DFT results

Formula, Symmetry, Theory, D(E) averaged from about 0.4 eV below to about 0.4 eV above E_F [states/eV per atom]
BaPtSn3, I4mm, DFT-PBEsol, 0.335